gaseous Co(CH3NC(CH2)NCH3)(Me-amd), Me-amd: N,N'-dimethylacetamidinate | PBE0-D3(BJ)//ωB97X-D3(BJ) (remark: a ground state's spin is unsure) | energy of the triplet relative to the quintet: -10.9 kJ/mol